Task: estimate the r²SCAN+rVV10 result for (1-102)-oriented α-phase Al2O3 (initially adsorbate-free) with 2 Cl substituted per O removed, at 6.6 O removed per nm² (1.22 nm² cell) (remark: a rebuilt layer, which a real surface needn't reach; from a provisional projection).
Answer: mean ICOHP of the intact back bonds to O before the modification (lifted surface Al bonded to 4 Cl of the added atoms) -4.89 eV and mean ICOHP of the intact back bonds to O after the modification (lifted surface Al bonded to 4 Cl of the added atoms) -4.34 eV